AM05 gives magnetite (Fe3O4) in Fd-3m, cubic (pressure: 10 GPa) a mean density of states in a window of roughly ±0.4 eV centred on E_F of 1.259 states/eV per atom and a spin polarization near the Fermi level of -16.18 %.

DFT-PBEsol predicts that CaAgIn2 in Cmcm, orthorhombic has a mean density of states in a window of roughly ±0.4 eV centred on E_F of 0.341 states/eV per atom, a VRH shear modulus G of 32.63 GPa, a Hill-averaged Young's modulus of 82.26 GPa, a max. Γ phonon freq. (computed cell) of 176.9 cm⁻¹, a Voigt-Reuss-Hill Poisson ratio ν_VRH of 0.261 and an aggregate compressional wave velocity V_P of 3.876 km s⁻¹.